La4GeTe3 [Cmmm], As substituting for Ge, 1 in 4; r²SCAN; lattice constant a 9.184 Å; b-axis lattice constant 12.90 Å; length of lattice vector c 4.529 Å; mean dopant-site bond length (CN = 6) 3.087 Å; relative variation of the volume per atom -0.331 %
Co6BGe2 [P-62m], Zn_Ge center, 1 in every 6 substituted; r²SCAN; mean density of states in a window of roughly ±0.4 eV centred on EF 0.743 states/eV per atom; spin polarization P close to the Fermi level -70.93 %; net spin magnetization integrated over the cell 23.92 μ_B; maximum local spin moment 1.578 μ_B